LAK on r2SCAN geometries run on amorphous InGaZnO4, Zn atom (bonded to 4 O and 1 H; to 5 O without the defect; 1.93 Å from the defect) at an O vacancy holding one H (charge -1; as H on metal; the missing O was bonded to 2 In and 2 Zn; nearest metals In at 2.0 Å, Zn at 2.0 Å, In at 2.5 Å, Zn at 2.8 Å and Ga at 3.6 Å) (remark: such values missed their lab check; a learned potential made the glass; it may ionize in a larger cell; metals trap two of the electrons, and in HSE06 such forms are almost never as stable as charge +1; the sign means little, as η is near 1) finished: nuclear quadrupole coupling constant C_Q of ⁶⁷Zn = 22.7 MHz